crystal, space group, system, method, remark, result
gas-phase dissociation InCl(NEt2)⁻ → In(NEt2) + Cl⁻, -, -, ωB97M-V//ωB97X-D3(BJ), not checked against measurements, energy change on dissociation at 0 K 1.36 eV
reaction Rh(acac)3* → Rh(CH3C(O)CHC(CH2)O)(acac)2* + H* on Rh(111) precovered with 15.9 Si per nm², -, "1.57 nm² cell, acac: acetylacetonate", harmonic transition-state theory on RPBE//rev-vdW-DF2, -, base-10 logarithm of the per-site reverse rate constant in s⁻¹ at 300 °C and unit coverages 7.7; log10 of the fraction of gas-phase collisions with the surface that lead to reaction at 300 °C -30.4
LaCuPb, P63/mmc, r2SCAN structure, r2SCAN with spin–orbit coupling + Boltzmann transport with a constant relaxation time, the same calculation in r2SCAN missed its lab check on Hall coefficients for a constant mean free path; the mean Hall coefficient's sign depends on the scattering that is assumed; so anisotropic that a polycrystal's value can lie far from the mean, "initial slope dρ_H/dB of the ordinary Hall resistivity for B ∥ a at 295 K (negative if electron-like) 14.5 ×10⁻¹⁰ m³/C; 295 K low-field ordinary Hall coefficient (B along c, electrons negative, holes positive) 9.94 ×10⁻¹⁰ m³/C; ordinary Hall coefficient R0 in the weak-field limit at 295 K, averaged over directions (negative for electron-like carriers) 13.0 ×10⁻¹⁰ m³/C"
gas-phase DEA pathway of GeCl2(OH)2 with GeCl2(OH)⁻ as the ionic fragment and OH as the neutral fragment, -, -, PBE0-D3(BJ)//ωB97X-D3(BJ), not checked against measurements, thermochemical threshold at 0 K 0.67 eV